{"compound": "Bi2ZrHf3P2", "space_group": "No. 156", "method": "PET-OMat-S (machine-learned potential)", "formation energy from the elements [eV/atom]": -0.82}
{"compound": "(11-20)-oriented AlSr surface", "space_group": "No. 166", "system": "film thickness 8.9 Å", "method": "DFT-HSE06", "calculated band gap Eg [eV]": 0.00}
{"compound": "InNi4Gd", "space_group": "No. 216", "method": "HISS", "calculated band gap Eg [eV]": 0.00}
{"compound": "(001)-oriented Zr4YN4 surface", "space_group": "No. 87", "system": "film thickness 6.8 Å", "method": "WC", "E_vac − EF [eV]": 1.96}
{"compound": "CsKNiCl5", "space_group": "Imm2", "method": "DFT-r2SCAN", "mean interatomic distance between cesium and its 10 nearest neighbouring atoms [Å]": 3.530}
{"compound": "HfTeSe4", "space_group": "No. 10", "system": "freestanding sheet, 2-layer", "method": "HSE06+D3(BJ)", "remark": "doubtful", "directionally averaged hole effective mass (harmonic mean) [m0]": 0.369}
{"compound": "Ti3Ru", "space_group": "Fm-3m", "system": "(110) surface, 6.6 Å film", "method": "DFT-PBEsol", "density of states within about 0.2 eV of the Fermi energy [states/eV per atom]": 1.539, "spin polarization around the Fermi energy [%]": 1.44, "maximum local spin moment [μ_B]": 0.751}
{"compound": "(100)-oriented NiCo3 surface", "space_group": "No. 59", "system": "film thickness 7.9 Å", "method": "rev-vdW-DF2", "E_vac − EF [eV]": 5.30}
{"compound": "MnCr2V", "space_group": "No. 216", "method": "SevenNet-l3i5 (machine-learned potential)", "remark": "without LO-TO splitting", "highest-frequency Γ mode without LO–TO splitting [cm⁻¹]": 253}
{"compound": "(100)-oriented Pb2Lu surface", "space_group": "No. 139", "system": "film thickness 7.7 Å", "method": "r2SCAN+SOC", "E_vac − EF [eV]": 3.64}
{"compound": "(10-10)-oriented CrZrGe surface", "space_group": "No. 189", "system": "film thickness 17.5 Å", "method": "DFT-HSE06", "density of states within about 0.2 eV of the Fermi energy [states/eV per atom]": 0.345, "spin polarization around the Fermi energy [%]": -22.94, "maximum local spin moment [μ_B]": 3.490}
{"compound": "(110)-oriented lanthanum antimonide surface", "space_group": "No. 123", "system": "film thickness 17.5 Å", "method": "DFT-r2SCAN", "average nearest-neighbor distance ⟨dNN⟩ [Å]": 3.397, "extent of the slab's atomic coordinates along the surface normal [Å]": 15.06, "min. internuclear distance [Å]": 3.318}
{"compound": "MoWTa2S8", "space_group": "No. 44", "system": "P(S) center (site 3 of 4), 1/16 substitution", "method": "r2SCAN+D3(BJ)", "lattice parameter a [Å]": 3.251, "b-axis lattice constant [Å]": 24.55, "cell length c [Å]": 5.632, "average distance from the dopant site to its 3 nearest neighbors [Å]": 2.440, "atomic volume change ΔΩ/Ω0 [%]": 0.194}
{"compound": "AlInN2", "space_group": "No. 31", "system": "N(i)^0 center, 32-site supercell", "method": "SOGGA11", "calculated ε(lowest unoccupied) − ε(highest occupied) [eV]": 0.504}
{"compound": "CdCsCl2Br", "space_group": "No. 123", "system": "V(Cs)^0 center, 40-atom cell, μi = μi(pure element)", "method": "DFT-HSE06", "remark": "doubtful: it includes the strain energy of another functional's geometry", "formation enthalpy [eV]": 5.90}
{"compound": "MgCu6Si2", "space_group": "P4/mmm", "system": "neutral Si vacancy, 36-atom cell", "method": "rev-vdW-DF2", "density of states within about 0.4 eV of the Fermi energy [states/eV per atom]": 0.290}
{"compound": "lanthanum lutetium oxide", "space_group": "No. 12", "method": "r2SCAN+D4", "conduction-band effective mass [m0]": 1.26}
{"compound": "AgCoCl3", "space_group": "Cmc21", "system": "sheet, 2 layers", "method": "r2SCAN+D3(BJ)", "remark": "not the ground state", "ionization energy [eV]": 6.51}
{"compound": "1T-zirconium(IV) sulfide", "space_group": "No. 164", "method": "rVV10", "G_VRH [GPa]": 24.41, "isotropic Young's modulus in the Voigt–Reuss–Hill (VRH) scheme [GPa]": 60.61, "elastic tensor component C11 [GPa]": 131.7, "elastic tensor component C12 [GPa]": 27.66, "elastic tensor component C13 [GPa]": 11.16, "elastic tensor component C33 [GPa]": 43.03}
{"compound": "Pt4RuW5", "space_group": "No. 123", "method": "DFT-PBEsol", "formation energy from the elements [eV/atom]": -0.17}
{"compound": "SnGa2Ti5", "space_group": "No. 69", "system": "Al(Sn) center, 1/4 substitution", "method": "DFT-HSE06", "density of states within about 0.4 eV of the Fermi energy [states/eV per atom]": 0.677}
{"compound": "(001)-oriented Pb8Te surface", "space_group": "No. 139", "system": "film thickness 7.5 Å", "method": "DFT-PBEsol", "E_vac − EF [eV]": 3.91}
{"compound": "Al2NiRh", "system": "(110)-oriented film, ~12 Å thick, outermost Al replaced by Co", "method": "DFT-HSE06", "density of states within about 0.2 eV of the Fermi energy [states/eV per atom]": 0.241, "spin polarization around the Fermi energy [%]": 28.42, "maximum local spin moment [μ_B]": 2.442}
{"compound": "(010)-oriented In3Rh2La3 surface", "space_group": "No. 12", "system": "film thickness 4.8 Å", "method": "HSEsol", "density of states within about 0.2 eV of the Fermi energy [states/eV per atom]": 0.729}